{"formula": "orthorhombic Hf4GaGeB2", "sg": "#38", "xc": "optPBE-vdW", "calculated band gap Eg [eV]": 0.0}
{"formula": "hexagonal CaCu2Al(10-10) surface", "sg": "#194", "case": "3.6 Å film", "xc": "DFT (LDA)", "calculated band gap Eg [eV]": 0.0}
{"formula": "trigonal Rh5Co", "sg": "#164", "xc": "hybrid DFT (HSE06)", "calculated band gap Eg [eV]": 0.0}
{"formula": "SrAuIn", "sg": "Pnma", "xc": "DFT (r2SCAN)", "calculated band gap Eg [eV]": 0.0}
{"formula": "triclinic Pb6TeSe3Br4", "sg": "#1", "xc": "evGW@r²SCAN", "calculated band gap Eg [eV]": 1.7}
{"formula": "orthorhombic AgBiSF2(100) surface", "sg": "#63", "case": "7.6 Å film", "xc": "DFT (PBEsol)", "calculated band gap Eg [eV]": 2.6}
{"formula": "TiPd2In", "sg": "Fm-3m", "case": "(110) surface, 6.7 Å film", "xc": "hybrid DFT (HSE06)", "calculated band gap Eg [eV]": 0.0}
{"formula": "tetragonal La2Ni3PtSi3Ge", "sg": "#115", "xc": "hybrid DFT (HSE06)", "calculated band gap Eg [eV]": 0.0}
{"formula": "orthorhombic zinc nitride fluoride", "sg": "#70", "xc": "DFT (LDA)", "calculated band gap Eg [eV]": 0.3, "measured": "Zn2NF (phase not stated): band gap 2.8 eV"}
{"formula": "tetragonal V3Al(110) surface", "sg": "#123", "case": "6.5 Å film", "xc": "SOGGA", "calculated band gap Eg [eV]": 0.0, "measured": "bulk V3Al (phase not stated): band gap 0 eV (a metal, no gap)"}
{"formula": "orthorhombic HfZrNb3MoN6", "sg": "#38", "xc": "hybrid DFT (HSE06)", "calculated band gap Eg [eV]": 0.0}
{"formula": "tetragonal CdSn3Te4(110) surface", "sg": "#123", "case": "6.2 Å film", "xc": "DFT (r2SCAN)", "calculated band gap Eg [eV]": 0.0, "measured": "CdSn3Te4 (rock salt, Fm-3m): optical gap 0.8 eV (film, 298 K, direct, approximate, optical transmission)"}